DFT results

Crystal; Symmetry; Theory; Incompressibility [GPa]
CaAuO2; C2/m, #12; PBEsol; 104
RbBiSe2; R-3m, #166; SevenNet-l3i5 (machine-learned potential); 26
PtPd2In; P4/mmm, #123; PET-MAD-S 1.6 (machine-learned potential); 144
ordered Zr0.5Ti0.5NiGe2; P4mm, #99; PBEsol; 135